* Na3SCl in P63mc: r²SCAN+rVV10, for one domain at 0 K size of the longitudinal piezoelectric coefficient d along c 20.7 pC/N
* hexagonal KBH4 in No. 186: r²SCAN, for one domain at 0 K size of the longitudinal piezoelectric coefficient d along c 33.7 pC/N
* orthorhombic NaBaPtH5 (sodium barium platinum hydride) in No. 44: PBEsol, for one domain at 0 K size of the longitudinal piezoelectric coefficient d along c 10.8 pC/N
* trigonal BaMgAsH in No. 156: r²SCAN, for one domain at 0 K size of the longitudinal piezoelectric coefficient d along c 27.0 pC/N